First-principles data

- CO2 (Pbcn), at 4.5 GPa: LDA lowest zone-center optical phonon frequency (negative if imaginary) -38.07 cm-1
- Cd2SnMg2Se5 (cadmium tin magnesium selenide) (I4mm, No. 107): PBEsol volume 22 Å³ per atom
- Zr-Pd-Cu-In compound ZrPdCuIn (F-43m, No. 216): PET-OMat-S (machine-learned potential) lowest zone-center optical phonon frequency (negative if imaginary) 102.6 cm-1
- Ba3Mn2FeO9 (barium manganese iron oxide) (P3m1, No. 156), ε_biax = -1.5% in the (0001) plane: MACE-MPA-0 (machine-learned potential) (remark: doubtful) volume 13 Å³ per atom